When oxygen on the (110) face of molybdenum after a 30-langmuir dose of O$_2$ at 450 K is calculated with kinetic Monte Carlo on BEEF-vdW (Quantum ESPRESSO), the θ$_O$ is 0.96 ML.
We ran kinetic Monte Carlo on the mean of r2SCAN and BEEF-vdW on O/Rh(111) at -2% strain after exposure to 300 L of O$_2$ at 600 K and found that its θ$_O$ is 0.44 ML.
We ran kinetic Monte Carlo on BEEF-vdW (VASP) on oxygen adsorbed on a single atomic layer of platinum on ruthenium (0001) after a dose of 100 langmuir of O$_2$ at 300 kelvin and found that its θ$_O$ is 0.00 ML.
We ran kinetic Monte Carlo on the mean of r2SCAN and BEEF-vdW on oxygen on the (110) face of tungsten after a 30-langmuir dose of O$_2$ at 400 K and found that its θ$_O$ is 0.75 ML.
When oxygen adsorbed on a single atomic layer of rhodium on ruthenium (0001) after a dose of 100 langmuir of O$_2$ at 300 kelvin is calculated with kinetic Monte Carlo on BEEF-vdW (VASP), the θ$_O$ is 0.35 ML.